DFT results

TiW2NbO8 (Pmmm), +3% uniaxial strain along [010] by MACE-MPA-0 (machine-learned potential) (remark: doubtful: it relaxed to a cell whose proportions differ from the given one's by over 8%) → energy relative to the unstrained cell 8.524 meV/atom, uniaxial stress, positive in tension 7.718 GPa